First-principles data

Calculations on the O atom (of those within 4 Å) whose 1s level changes most at an O vacancy holding one H (charge +1) in amorphous In-Ga oxide (In:Ga = 2:1) with LAK on r2SCAN geometries (remark: such values missed their lab check; a learned potential made the glass; some sites aren't minima in HSE06; some sites include a lasting rearrangement of the glass) yield a mean abs(C_Q) of ¹⁷O over 24 sites of 3.45 MHz, a min abs(C_Q) of ¹⁷O over 24 sites of 1.31 MHz, a max abs(C_Q) of ¹⁷O over 24 sites of 5.55 MHz, a SD (1σ) of abs(C_Q) for ¹⁷O over 24 sites of 1.26 MHz, a mean magnitude of the ¹⁷O quadrupolar coupling constant C_Q over the 5 sites coordinated by 2 In and 1 Ga of 4.71 MHz and a mean magnitude of the ¹⁷O quadrupolar coupling constant C_Q over the 3 sites coordinated by 2 In and 2 Ga of 2.65 MHz.